Task: estimate the HSE06 result for an Au-for-Ga substitution (Au_Ga) in GaAs (charge 0, spin 1, about C3v symmetry, nucleus: As with 3 Ga at 2.43 to 2.46 Å and 1 Au at 2.53 Å, 2.53 Å from the atom with the most spin, mean of 3 alike) (remark: the ground state is unsure; sensitive to the k-mesh; the isotropic part lacks core polarization; in a test radical the isotropic part was over 25% off the all-electron value).
Answer: smallest-magnitude principal value of the ⁷⁵As hyperfine tensor 14.9 MHz, intermediate-magnitude principal value of the ⁷⁵As hyperfine tensor 25.0 MHz and largest-magnitude principal value of the ⁷⁵As hyperfine tensor 152 MHz